1. YbU2ON2 (I4/mmm, no. 139): hybrid DFT (HSE06) E_g^HSE06 0.00 eV